Computed values

Calculations on the reaction [C4H9O3P]H* + MoO2Cl2 → [C4H9O3P]MoOCl2(OH)* at a full inhibitor layer of butylphosphonic acid (bound by BuPO3H2 + OH* → PC4H10O3* + H2O; 3.3 per nm²), less one molecule per cell, on amorphous HfO₂ with 6.7 OH/nm² (cell footprint 1.19 nm²) with r2SCAN+rVV10 (remark: one patch of a glass that a learned potential made) yield a reacting H-O distance at the transition state (shorter of two) of 1.16 Å, a reacting H-O distance at the transition state (longer of two) of 1.27 Å and a reacting Mo-O distance at the transition state of 2.13 Å.

With LAK on r2SCAN geometries, we obtain for the 3C polytype of SiC (F-43m) with nitrogen substituting for 3.12% of the silicon at a dopant density of 1.5×10²¹ cm⁻³ (periodically repeated neutral impurity with 3m point symmetry, at the pure host's r2SCAN lattice constants, SOC not included) (remark: not checked against measurements) a magnetic moment per dopant of 1 μB, a magnetic moment on N of 0.21 μB and a magnetic moment on N's neighbors of 0.29 μB.

Calculations on Znᵢ in carbon (space group Fd3̄m) (defects of charge +2 at 1 × 10²⁰ cm⁻³, no scattering by free electrons or holes) with r2SCAN + T-matrix and Boltzmann transport (remark: this method missed its lab check on dopants that give free carriers) yield a mean phonon-defect scattering rate from the force-constant change alone (4 THz) of 28 ns⁻¹, a mean phonon-defect scattering rate from the force-constant change alone (6 THz) of 450 ns⁻¹, a mean phonon-defect scattering rate from the force-constant change alone (8 THz) of 990 ns⁻¹, a mean phonon-defect scattering rate from the force-constant change alone (12 THz) of 240 ns⁻¹, a mean phonon-defect scattering rate from the force-constant change alone (16 THz) of 250 ns⁻¹ and a mean phonon-defect scattering rate from the force-constant change alone (24 THz) of 240 ns⁻¹.

Calculations on vacancy-compensated Lu-doped Pca2₁ Hf₀.₅Zr₀.₅O₂, Lu on 6.25% of cation sites and vacancies on 1.56% of O sites ((001) film, biaxial strain ε = -2%, one quasi-random cation arrangement in a Hf₁₅Zr₁₅Lu₂O₆₃ cell) with LDA (remark: not checked against measurements) yield a lattice constant a of 5.097 Å, a lattice constant b of 4.907 Å and a lattice constant c of 5.111 Å.

Calculations on the gas-phase reaction HfCp2Cl2 + SiH3NHSiH3 → Hf(N(SiH3)2)Cp2Cl + HCl (second reactant: a molecular model of an imide bridge; surface modeled: silicon nitride) with PW6B95-D3(BJ)//ωB97X-D3(BJ) (remark: not checked against measurements; the saddle lies below the separated products) yield an activation enthalpy at 298 K (from separated reactants, singlet path) of 56.5 kJ/mol.

Calculations on the reaction Ru(EtCp)(NC4H4) → C11H12NRu* + H* (by C-H scission; Ru(EtCp)(NC4H4) = (ethylcyclopentadienyl)(pyrrolyl)ruthenium) on bare Cu(111) (0.88 nm² cell) with RPBE//r2SCAN+rVV10 (remark: r2SCAN+rVV10 missed its lab check on barriers; crowded by its periodic images) yield a transition-state energy (relative to the separated reactants) of 2.95 eV.

With r2SCAN+rVV10, we obtain for the reaction H* + H* → H2(g) (recombinative desorption) at neighbouring atoms of two dimers in one row (Ge-H and Ge-H) on otherwise clean Ge(001)-2×1 with in-plane strain ε∥ = −1.5% (cell cross-section 2.48 nm² parallel to the surface) (remark: this method missed its lab check on barriers) an activation barrier of 1.48 eV and a reverse barrier (from the adsorbed products) of 0.56 eV.

With r2SCAN ΔSCF, we obtain for Y_Ga in CuAu-I ordered InGaAs₂ (space group P4̄m2) (In and Ga in alternate (001) planes (the real alloy is mostly random), charge 0, atom: As with 1 Ga at 2.44 Å, 2 In at 2.61 Å and 1 Y at 2.75 Å, 2.7 Å from the defect) (remark: such values missed their lab check; one k-point can split like atoms by about 0.3 eV) a core-level As 3d binding-energy shift (relative to the perfect crystal) of -0.35 eV, an initial-state part of the As 3d shift (relative to the perfect crystal) of -0.46 eV and a final-state (screening) part of the As 3d shift (relative to the perfect crystal) of 0.11 eV.

Calculations on the reaction MoCp2* → Mo(cyclo[CCHCHCHCH])(Cp)* + H* on Mo/N-terminated β-Mo2N(001) with harmonic transition-state theory on optB88-vdW//rev-vdW-DF2 (remark: the same calculation in rev-vdW-DF2 missed its lab check on barriers) yield a log10 of the forward rate constant in s⁻¹ (200 °C) of 11.1, a log10 of the forward rate constant in s⁻¹ (300 °C) of 11.4, a log10 of the forward rate constant in s⁻¹ (400 °C) of 11.5 and a log10 of the backward rate constant in s⁻¹ (300 °C, per site at unit coverages) of 6.1.

Calculations on Hᵢ in zinc-blende SiGe (space group F4̄3m) (an ordered alloy, charge -1, C3v symmetry, local vibrational mode: the 2nd highest of 3, a bend or wag of H across its bond to Si, 2-fold degenerate) with HSE06 at r2SCAN's lattice yield a harmonic wavenumber (64-site cell, one k-point) of 850 cm-1.

Calculations on gaseous Fe(acac)⁺ (quintet, cation of: (acetylacetonato)iron) with ωB97X-D3(BJ) yield a Hirshfeld charge on the Fe atom of 0.84 e, a Hirshfeld charge on the acetylacetonato ligand of 0.16 e, a Hirshfeld spin population on the Fe atom of 3.66 and a Hirshfeld spin population on the acetylacetonato ligand of 0.34.

With PBEsol + Boltzmann transport with a constant relaxation time, we obtain for Ni2SnP (space group Pnma) (r2SCAN structure, axes b < c < a) (remark: the same calculation in r2SCAN missed its lab check on Hall coefficients for a constant mean free path; so anisotropic that a polycrystal's value can lie far from the mean) an ordinary weak-field Hall coefficient at 295 K (negative if electron-like) (field along a) of 3.21 ×10⁻¹⁰ m³/C, an ordinary weak-field Hall coefficient at 295 K (negative if electron-like) (field along b) of -0.725 ×10⁻¹⁰ m³/C, an ordinary weak-field Hall coefficient at 295 K (negative if electron-like) (field along c) of 1.69 ×10⁻¹⁰ m³/C and an ordinary weak-field Hall coefficient at 295 K (negative if electron-like) (averaged over directions) of 1.39 ×10⁻¹⁰ m³/C.

With r2SCAN, we obtain for ZnO (P63mc) with Sr on 2.78% of the Zn sites (1.2×10²¹ cm⁻³) (periodic array of neutral dopants, at the undoped r2SCAN lattice, site symmetry 3m) (remark: not checked against measurements) a mean nearest-neighbor distance of Sr of 2.308 Å, a shortest nearest-neighbor distance of Sr of 2.297 Å, a longest nearest-neighbor distance of Sr of 2.342 Å, a displacement of Sr from the lattice site of 0.01 Å and a mean nearest-neighbor distance of the replaced atom in the undoped host of 1.973 Å.

With ωB97M-V//ωB97X-D3(BJ), we obtain for gaseous MoF3Cl2⁻ (triplet, anion of: dichlorotrifluoromolybdenum) (remark: the singlet is spin-contaminated, so the true gap is probably about twice this) an electronic energy of the singlet relative to the triplet of 0.33 eV.

With PBEsol, we obtain for Be-doped tetragonal (P42/nmc) ZrO₂ with Be on 6.25% of cation sites and compensating vacancies on 3.12% of O sites (zero pressure, one Zr₃₀Be₂O₆₂ SQS) (remark: not checked against measurements) a mean optical permittivity of 5.37.

Calculations on the electron-induced heterolysis Bi(OH)₂ → Bi(OH)⁺ + OH⁻ in the gas phase with r2SCAN-D4//ωB97X-D3(BJ) (remark: not checked against measurements) yield a thermochemical threshold energy at 0 K of 8.96 eV.

Calculations on Pt(CH3)2(cod) adsorbed on Si-terminated PtSi(011) (axes b < a < c) (cod: 1,5-cyclooctadiene) with detailed balance with unit sticking on rev-vdW-DF2 (remark: this method missed its lab check on binding energies) yield a log10 of the desorption rate constant in s⁻¹ (200 °C) of -2.5, a log10 of the desorption rate constant in s⁻¹ (300 °C) of 1.2 and a log10 of the desorption rate constant in s⁻¹ (400 °C) of 3.7.

With RPBE on r2SCAN geometries, we obtain for Al_Mo substitutional defect in amorphous Mo₂C (averaged over sites) (remark: not checked against measurements; a learned potential made the glass; sites were chosen for an easy hop of the host's atom) a binding energy to a neighbouring Mo vacancy (positive if they attract) of 0.22 eV, a barrier to hop into a neighbouring Mo vacancy of 0.36 eV and an activation energy of the vacancy hop relative to Mo's own (barrier difference less binding) of -0.92 eV.

With HSE06 ΔSCF on r2SCAN+rVV10 geometries, we obtain for an O atom (bonded to C; O-C 1.14 Å; one of 2 alike) of intact adsorbed W(CO)6 on clean MgO(100) (adsorbed at a surface density of 0.71 × 10¹⁴ per cm²) (remark: its lab check passed, but had no case like this) a core-level O 1s binding energy (from the vacuum level of the adsorbate-free surface, calibrated to one measured line) of 537.90 eV and a core-level O 1s binding-energy shift (relative to the substrate's own line) of 4.21 eV.

With harmonic transition-state theory on RPBE//rev-vdW-DF2, we obtain for the reaction TaCl5* + AlCl3* → AlCl4* + TaCl4* on Al-terminated Al3Ta(110) (remark: the program warned about an electronic state; close to its periodic image, so may depend on the cell's size; the barrier may be too low, as DFT didn't follow the whole path) a log10 of the backward rate constant in s⁻¹ (300 °C, per site at unit coverages) of -1.4.

With r2SCAN+rVV10, we obtain for a pseudomorphic Ni overlayer on Au(100) (2 monolayers) a work function of 4.66 eV, a shortest distance from the first layer to substrate Au of 2.67 Å, a Bader charge per atom of the first layer of 0.11 e, a magnitude of the top layer's Hirshfeld spin moment per atom of 0.94 μB and a top layer's d-band centre relative to the Fermi level of -1.58 eV.

With PBEsol + Kubo-Greenwood, we obtain for randomly placed Al atoms on Lu sites in Al3Lu (space group Pm-3m) (5.8 per 100 lattice sites, or 23% of the Lu sites, atoms at rest, averaged over directions) (remark: not checked against measurements) a residual resistivity of 42.9 μΩ cm and a residual resistivity per defect concentration of 7.4 μΩ cm per % of sites.

Calculations on a Si atom (in SiH2; bonded to 2 H, and to 2 Si of the surface) of reacted SiH2 (inserted into a surface Si-Si bond) on Si(100)-(2×1), with one H on each dimer atom (coverage 0.85 per nm²) with r2SCAN+rVV10 (remark: other products may be lower) yield a bond length Si-H of 1.49 Å, a bond length Si-Si (to the surface) of 2.34 Å and a height above the adsorbate-free surface's top heavy atom of 1.5 Å.

Calculations on an isolated pair of neutral He and V atoms (lowest electronic state found, spin-unrestricted) with scalar-relativistic r2SCAN yield an expectation value of S² (2 Å apart) of 8.75, an expectation value of S² (2.2 Å apart) of 8.75 and an expectation value of S² (2.4 Å apart) of 8.75.